Calculated properties

the study of a defect (r2SCAN, against HSE06's band edges) run on CdZnSi2As4 in I-4, Na on Zn's site finished: defect formation enthalpy at mid-gap EF under the growth conditions most favourable to the defect = 0.66 eV, formation energy of the defect on its preferred site (Fermi level at midgap, most favourable chemical potentials) = 0.66 eV
the study of a defect (r2SCAN, against HSE06's band edges) run on Al1 Ga7 P8 in #216, vanadium incorporated on the gallium sublattice finished: defect formation enthalpy at mid-gap EF under the growth conditions most favourable to the defect = 1.44 eV, formation energy of the defect on its preferred site (Fermi level at midgap, most favourable chemical potentials) = 1.44 eV
the study of a defect (r2SCAN+rVV10, against HSE06's band edges) run on CuAu-I ordered InGaAs2, zinc incorporated on the gallium sublattice finished: defect formation enthalpy at mid-gap EF under the growth conditions most favourable to the defect = 0.01 eV
the study of a defect (r2SCAN+rVV10, against HSE06's band edges) run on Cd7 Te8 Zn1 in #216, hydrogen at an interstitial site finished: defect formation enthalpy at mid-gap EF under the growth conditions most favourable to the defect = 1.86 eV
the study of a defect (r2SCAN, against HSE06's band edges, with one trapped carrier's self-interaction removed) run on coesite (silica) in #15, lithium at an interstitial site finished: defect formation enthalpy at mid-gap EF under the growth conditions most favourable to the defect = 0.26 eV, lithium interstitial defect formation energy relative to the pure element, with the Fermi level at midgap = -1.23 eV
the study of a defect (r2SCAN, against HSE06's band edges) run on alpha-bismuth tantalate, nitrogen at an interstitial site finished: defect formation enthalpy at mid-gap EF under the growth conditions most favourable to the defect = 4.67 eV, midgap interstitial formation energy E_form relative to the elemental phase = 3.64 eV
the study of a defect (r2SCAN, against HSE06's band edges) run on post-perovskite magnesium metagermanate, copper at an interstitial site finished: defect formation enthalpy at mid-gap EF under the growth conditions most favourable to the defect = 3.78 eV, copper interstitial defect formation energy relative to the pure element, with the Fermi level at midgap = 3.78 eV
the study of a defect (r2SCAN, against HSE06's band edges, with one trapped carrier's self-interaction removed) run on CaFe2O4-type strontium indate, strontium monovacancy finished: defect formation enthalpy at mid-gap EF under the growth conditions most favourable to the defect = 1.97 eV
the study of a defect (r2SCAN, against HSE06's band edges, with one trapped carrier's self-interaction removed) run on Ga2 Ge1 Mg1 N4 in #121, fluorine at an interstitial site finished: defect formation enthalpy at mid-gap EF under the growth conditions most favourable to the defect = 5.28 eV, fluorine interstitial defect formation energy relative to the pure element, with the Fermi level at midgap = -0.07 eV
the study of a defect (r2SCAN+rVV10, against HSE06's band edges) run on Cl2 Nb1 Se2 in #2, germanium incorporated on the selenium sublattice finished: defect formation enthalpy at mid-gap EF under the growth conditions most favourable to the defect = 1.96 eV
the study of a defect (r2SCAN+rVV10, against HSE06's band edges) run on Ag2 Mg1 Si1 Te4 in #121, hydrogen at an interstitial site finished: defect formation enthalpy at mid-gap EF under the growth conditions most favourable to the defect = 1.52 eV
the study of a defect (r2SCAN+rVV10, against HSE06's band edges) run on Ga7Te10 in R32, Pb on Te's site finished: defect formation enthalpy at mid-gap EF under the growth conditions most favourable to the defect = 1.30 eV
the study of a defect (r2SCAN+rVV10, against HSE06's band edges) run on Cd1 Mg4 Se5 in #156, copper incorporated on the magnesium sublattice finished: defect formation enthalpy at mid-gap EF under the growth conditions most favourable to the defect = 0.47 eV
the study of a defect (r2SCAN, against HSE06's band edges) run on Bi10 Mo3 O24 in #5, copper at an interstitial site finished: defect formation enthalpy at mid-gap EF under the growth conditions most favourable to the defect = 1.02 eV, copper interstitial defect formation energy relative to the pure element, with the Fermi level at midgap = 1.02 eV
the study of a defect (r2SCAN+rVV10, against HSE06's band edges) run on In5 Sb3 Sn1 Te1 in #1, cadmium at an interstitial site finished: defect formation enthalpy at mid-gap EF under the growth conditions most favourable to the defect = 1.26 eV, midgap interstitial formation energy E_form relative to the elemental phase = 1.10 eV
the study of a defect (r2SCAN+rVV10, against HSE06's band edges) run on Cs2 In2 Sb3 in #14, chlorine at an interstitial site finished: defect formation enthalpy at mid-gap EF under the growth conditions most favourable to the defect = 1.01 eV, midgap interstitial formation energy E_form relative to the elemental phase = -2.25 eV